Simulation summary

r2SCAN+rVV10 gives the etch step (*Si)(*SiH)2SiH + H2O(g) → (*SiH)2SiH(OH) + *SiH (H2O breaking the Si-Si back bond) on H-terminated Si(110) (one H per surface Si atom) (supercell cross-section 1.25 nm²) a Si-O distance at the transition state (a bond that the reaction forms) of 1.86 Å, a Si-H distance at the transition state (a bond that the reaction forms) of 2.22 Å, a O-H distance at the transition state (a bond that the reaction breaks) of 1.01 Å and a Si-Si distance at the transition state (a bond that the reaction breaks) of 3.12 Å.
r2SCAN+rVV10 gives the etch step (*N)2(*NH)SiF + H2O(g) → (*N)2SiF(OH)···*NH2 (H2O adding across the Si-N back bond (to *NH); biaxially strained by -2%) on β-phase Si3N4 (0001) surface functionalized with NH2 at 6.0 groups/nm² and NH at 6.0 groups/nm² (supercell cross-section 1.44 nm²) a Si-O distance at the transition state (a bond that the reaction forms) of 1.90 Å, a N-H distance at the transition state (a bond that the reaction forms) of 1.32 Å, a O-H distance at the transition state (a bond that the reaction breaks) of 1.15 Å and a lower bound on the transition state's imaginary frequency of 956 cm-1.
r2SCAN+rVV10 predicts that the reaction C3H9Si* + H2O → C3H10OSi + H* at a full inhibitor layer of chlorotrimethylsilane (bound by SiMe3Cl + H* → SiC3H9* + HCl; 2.5 per nm²) on a-HfO2 slab with 6.7 surface OH per nm² (simulation cell cross-section 1.19 nm²) (remark: one patch of a glass that a learned potential made) has a Si-O distance at the transition state (a bond that the reaction forms) of 2.01 Å, a H-O distance at the transition state (a bond that the reaction forms) of 1.01 Å, a O-H distance at the transition state (a bond that the reaction breaks) of 1.55 Å, a Si-O distance at the transition state (a bond that the reaction breaks) of 1.82 Å and a lower bound on the transition state's imaginary frequency of 179 cm-1.
r2SCAN+rVV10 gives the reaction Si2H6 → SiH2(SiH3)* + H* (opening one of the surface's Si-O bonds) on dried a-SiO2 with strained, exposed Si sites and 1.4 free OH/nm² (simulation cell cross-section 1.45 nm²) (remark: one patch of a glass that a learned potential made; the slab has a lower form) a Si-O distance at the transition state (a bond that the reaction forms) of 2.06 Å, a H-Si distance at the transition state (a bond that the reaction forms) of 1.58 Å, a Si-H distance at the transition state (a bond that the reaction breaks) of 1.66 Å, a O-Si distance at the transition state (a bond that the reaction breaks) of 1.89 Å, a lower bound on the transition state's imaginary frequency of 185 cm-1 and a zero-point correction to the transition-state energy (relative to the separated reactants) of 0.10 eV.
r2SCAN+rVV10 predicts that the reaction SiMe3(NMe2) → SiMe3* + NMe2* (dissociative adsorption) on bare anatase TiO2(101) (1.16 nm² cell) has a Si-O distance at the transition state (a bond that the reaction forms) of 1.81 Å, a N-Ti distance at the transition state (a bond that the reaction forms) of 2.10 Å, a Si-N distance at the transition state (a bond that the reaction breaks) of 2.18 Å and a lower bound on the transition state's imaginary frequency of 91 cm-1.
r2SCAN+rVV10 predicts that the reaction SiMe3Cl → SiC3H9* + Cl* (SiMe3Cl = chlorotrimethylsilane) on a-Al2O3 slab with 7.2 surface OH per nm² (simulation cell cross-section 1.11 nm²) (remark: one patch of a glass that a learned potential made; the slab has a lower form) has a Si-O distance at the transition state (a bond that the reaction forms) of 2.02 Å, a Si-Cl distance at the transition state (a bond that the reaction breaks) of 2.35 Å and a lower bound on the transition state's imaginary frequency of 93 cm-1.
r2SCAN+rVV10 gives the etch step (*Ge)2(*GeH)Si(OH) + H2O(g) + H2O(g) → (*Ge)2Si(OH)2 + *GeH2 + H2O(g) (H2O breaking the Si-Ge dimer bond, with a second H2O as the proton's relay) on H-terminated Si0.5Ge0.5(100)-(2×1) with one H per dimer atom (attack on the 2.46 Å bond of the Si with pre-reaction bonds to O (1.66 Å) and Ge (2.39, 2.39, 2.46 Å), in a cell of 1.22 nm²) (remark: one random arrangement of the alloy) a Si-O distance at the transition state (a bond that the reaction forms) of 1.78 Å, a O-H distance at the transition state (a bond that the reaction forms) of 1.37 Å, a Ge-H distance at the transition state (a bond that the reaction forms) of 2.40 Å, a O-H distance at the transition state (a bond that the reaction breaks, shorter of two) of 0.99 Å, a O-H distance at the transition state (a bond that the reaction breaks, longer of two) of 1.08 Å and a Si-Ge distance at the transition state (a bond that the reaction breaks) of 3.57 Å.